Calculated properties

[MGGAC] monoclinic S8Sn2TaZr in P2/m, #10, indium replacing tin (In_{Sn}) (site 2 of 2), substituted fraction x = 1/4 (remark: doubtful: the average over energy may be far from the value at the Fermi level itself, and can even change the other way): density of states N(E) averaged over approximately EF ± 0.4 eV = 0.307 states/eV per atom
[optPBE-vdW] rhombohedral BeCdS4Zn2 in R3m, #160, neutral zinc on the beryllium site (Zn_{Be}), 32-atom host supercell, chemical potentials taken from the elemental phases (remark: doubtful: it includes the strain energy of another functional's geometry): ΔEf = 0.36 eV
[r2SCAN] Ti2Pd5 in C2/c, (001) surface, 7.1 Å film: density of states N(E) averaged over approximately EF ± 0.2 eV = 0.690 states/eV per atom
[r2SCAN+rVV10] trigonal S8Si3Zr in P-3m1, #164: volume = 19.5 A^3/atom
[r2SCAN+SOC] cubic Ba2NbO6Ti in Fm-3m, #225, neutral missing niobium atom (V_{Nb}), 40-atom host supercell, chemical potentials taken from the elemental phases: ΔEf = 6.59 eV
[PBEsol] hexagonal PoTi(10-10) surface in P6_3/mmc, #194, 6.5 Å thick: WF = 3.95 eV
[GAM] Rb5H3Cl2 in C2/m, (100) surface, 12.5 Å film (remark: doubtful: it includes the strain energy of another functional's geometry): surface energy per unit area = 0.29 J/m2
[LDA] cubic PdZn7 in Fm-3m, #225, cobalt replacing palladium (Co_{Pd}), substituted fraction x = 1/4 (remark: doubtful: it includes the strain energy of another functional's geometry): substitution energy E_sub = 0.81 eV
[r2SCAN] tetragonal B4GaP4Sb in I-4, #82: cell parameter a = 7.650 angstrom, cell length c = 4.878 angstrom
[MS1] tetragonal Au12InPd3 in P4/mmm, #123, neutral gold self-interstitial (Au_{i}), supercell size: 32 atoms: density of states N(E) averaged over approximately EF ± 0.4 eV = 0.322 states/eV per atom
[PET-OMat-S (machine-learned potential)] orthorhombic Hf2NbO8Ti in Cmm2, #35, neutral missing hafnium atom (V_{Hf}) (site 1 of 2), 24-atom host supercell, chemical potentials taken from the elemental phases: ΔEf = 10.11 eV
[PBEsol] Ti2Ir2NiCuGa2 in P-4m2, neutral Ti-on-Cu antisite, 32-atom cell: density of states N(E) averaged over approximately EF ± 0.4 eV = 0.729 states/eV per atom